trigonal TaSi3C4 (P3m1, no. 156), (11-20) face, d_slab = 4.7 Å / PBEsol / surface energy 2.4 J/m2